Simulation summary

| Compound | Case | Theory | Remark | Net Rh growth per cycle (200 °C) [atoms/nm²] | Net Rh growth per cycle (300 °C) [atoms/nm²] | Net Rh growth per cycle (400 °C) [atoms/nm²] |
|---|---|---|---|---|---|---|
| Rh thermal ALD on Rh(111) (precursor: Rh(C5H5)(C2H4)2, reactant: O3) | doses: 10 Pa for 2 s then 100 Pa for 10 s, with 5 s purges | a mean-field microkinetic model on r²SCAN+rVV10//rev-vdW-DF2 (worse than guessing on published processes) | this model missed its lab check; depends on steps whose barriers are unknown; the model has no sink for the precursor's carbon, so any that stays limits growth; the slab's lower magnetic state isn't used; self-limited growth | 2.4 | 2.9 | 2.9 |